DFT results

Q: What does HSE06 hybrid DFT give for the (010) surface of Ag2Te2S (C2/m) (6.4 Å film)?
A: The work function is 5.12 eV.

Task: estimate the r2SCAN meta-GGA result for a (112̄0) slab of CoFeNi₂ (P3̄m1, no. 164) (7.4 Å thick layer).
Answer: work function 4.22 eV

Task: estimate the AM05 result for a (010)-oriented film of AgLa₂Si (roughly 9 angstroms thick, using the ordered phase's crystallographic axes).
Answer: work function 2.38 eV

Task: estimate the r2SCAN meta-GGA result for a (100)-oriented film of AuGe₂LaPd (thickness t ≈ 9 Å (ordered-cell indices), Ag substitution at the outermost Au sites).
Answer: work function 4.10 eV

Task: estimate the r2SCAN-L result for a (110) slab of Cu₄ScZr₃ (P4/mmm, no. 123) (11.3 Å thick layer).
Answer: work function 3.62 eV

Q: What does r2SCAN+rVV10 give for a (001) slab of Cr₂O₆Re (P4₂/mnm, no. 136) (9.0 Å thick layer)?
A: The work function is 3.86 eV.

Q: What does DFT (PBEsol) give for a (110) slab of Ir₄Ru (I4/m, no. 87) (8.5 Å thick layer)?
A: The work function is 5.16 eV.

Task: estimate the rev-vdW-DF2 result for a (110) slab of Ag₂CuMg (Fm3̄m, no. 225) (6.7 Å thick layer) (remark: doubtful: the k-mesh, or the interpolation on it, may be too coarse).
Answer: work function 4.42 eV

Task: estimate the DFT (PBEsol) result for a (112̄0) slab of CSScY (R3m, no. 160) (8.9 Å thick layer).
Answer: work function 3.31 eV

Task: estimate the HSE06 hybrid DFT result for a (010) slab of Ni₃Pd (C2/m, no. 12) (3.9 Å thick layer) (remark: doubtful: the cells may be in different spin or electronic states, so their differences needn't come from the stated change).
Answer: work function 4.36 eV

Q: What does PBEsol+SOC give for a (100) slab of CeCuOTe (P4/nmm, no. 129) (8.1 Å thick layer)?
A: The work function is 2.51 eV.

Task: estimate the DFT-LDA result for a (112̄0)-oriented film of CTa₂ (~8 Å thick, outermost Ta replaced by Nb).
Answer: work function 3.70 eV

Q: What does GAM give for the (10-10) surface of BaCoO2 (P3121) (16.4 Å film)?
A: The work function is 2.64 eV.

Task: estimate the BEEF-vdW result for a (100)-oriented film of InMgPt (~14 Å thick, outermost In replaced by Al).
Answer: work function 4.02 eV

Task: estimate the r2SCAN meta-GGA result for a (010) slab of SbSc₆Se₅ (C2/m, no. 12) (11.6 Å thick layer).
Answer: work function 3.04 eV

Task: estimate the r2SCAN+rVV10 result for a (110) slab of InNi₂Zr₂ (Cmmm, no. 65) (7.5 Å thick layer).
Answer: work function 3.70 eV